First-principles data

Formula, Symmetry, System, Functional, Result
tetragonal O4RhTa, "I41md, #109", "(110) surface, 2 O termination above RhTa, from the bulk band edges", HSE, ionization energy 7.79 eV
hexagonal CuGeLa3S7, "P63, #173", V(Cu), DD-RSH-CAM, transition level above valence band (+1/-1) 0.69 eV; transition level below conduction band (+1/-1) 2.37 eV
HgV2O2F8, P-1, -, HSE, calculated layer band gap 4.98 eV
tetragonal FMg2N, "I41/amd, #141", V(Mg), r²SCAN with HSE06 band edges, unpaired electrons (charge -1) 1; unpaired electrons (charge -2) 0.00